{"formula": "monoclinic CdCu2GeTe2Se2", "sg": "C2, No. 5", "case": "N_Se", "xc": "r2SCAN+rVV10 with HSE06 band edges", "(0/-1) level relative to the valence band maximum [eV]": 0.04, "(0/-1) level's depth below the conduction band minimum [eV]": 0.75}
{"formula": "cubic Zn4P6N12S", "sg": "I-43m, No. 217", "case": "H_i", "xc": "DFT-HSE06", "(+1/-1) level relative to the valence band maximum [eV]": 3.80, "(+1/-1) level's depth below the conduction band minimum [eV]": 2.03}